At the PBEsol level, PtSeTe [P21/m] shows a length of lattice vector a of 5.013 Å, a lattice parameter b of 3.915 Å and a length of lattice vector c of 6.755 Å.
According to PBEsol, a neutral Hf vacancy in MnHfF6 [Fm-3m] (32-atom cell, from the pure elements) has an E_form of 11.42 eV.
At the OFR2 level, HfNb2Ge [Cmcm, no. 63] (remark: doubtful: it includes the strain energy of another functional's geometry) shows an E_f of -0.46 eV atom⁻¹.
At the HSE12s level, the (101) surface of Ca5Mg4Y [P4/mmm] (7.6 Å film) shows a calculated energy gap of 0.00 eV.
According to r2SCAN+rVV10, a Zr substitutional on Y (ZrY) in YB4 (yttrium tetraboride) [P4/mbm, no. 127] (substitution level 1/8) has a density of states within about 0.4 eV of the Fermi energy of 0.112 states/eV per atom.
At the BEEF-vdW level, a Hg substitutional on Ga (HgGa) in Y2CuGa [P4/mmm, no. 123] (substitution level 1/8) (remark: doubtful: it includes the strain energy of another functional's geometry) shows an energy of substitution of 0.65 eV.
At the r2SCAN level, a slab model of the (001) surface of Au2SnBi (~8 Å thick ({10-10} of the parent hexagonal lattice), outermost Bi replaced by Sb) shows a density of states within about 0.2 eV of the Fermi energy of 0.367 states/eV per atom.
At the PBEsol level, the neutral O vacancy (VO) in Ba2OsInO6 [Fm-3m, no. 225] (40-atom supercell, referenced to the pure elements) (remark: not the ground state) shows an E_form of 4.15 eV.
According to r2SCAN, the Zr2Rh2Ag(100) surface [P4/mbm, no. 127] (d_slab = 3.7 Å) has a surface energy σ of 1.91 J m-2.
According to mBEEF, the VMo(311) surface [Fd-3m, no. 227] (d_slab = 11.0 Å) has an electron work function of 3.73 eV.
At the N12-SX level, the Al3BP3As(100) surface [Pmm2, no. 25] (d_slab = 9.2 Å) shows a calculated energy gap of 0.91 eV.
At the PET-MAD-S 1.6 (machine-learned potential) level, Y4Pt4GaSn5 [P1, no. 1] shows a bulk modulus B0 of 98 GPa.
At the r2SCAN level, the Co3Pd(111) surface [Pm-3m, no. 221] (d_slab = 8.3 Å) shows a magnetization M of 1.51 μB/atom.
At the AM05 level, an In substitutional on Cd (InCd) (site 4 of 4) in Cd4Hg2S3Se3 [Pmm2, no. 25] (substitution level 1/8) shows a calculated energy of the lowest unoccupied state relative to the highest occupied state of 0.000 eV.
According to r2SCAN50, the neutral Cu vacancy (VCu) in Gd3Cu3Sb4 [I-43d, no. 220] (40-atom supercell) has a highest spin magnetic moment among all atomic sites of 7.121 μB.
At the LAK level, the Cs2MgSnTe4(100) surface [I-42m, no. 121] (d_slab = 13.6 Å) shows an IP of 5.51 eV.